DFT results

DFT-r2SCAN gives C impurity on an interstitial site at the 35.4° Σ27 (1 -4 1)/(-11 -4 5) asymmetric boundary in bcc W (site ranked 11 of 77 from the most stable by a learned potential, 0.78 solute atoms per nm²) a shortest C–W interatomic distance of 2.09 Å, a Bader-analysis charge state of the carbon solute (negative = electrons gained) of -1.66 e and a C solute Voronoi volume of 10.6 Å³.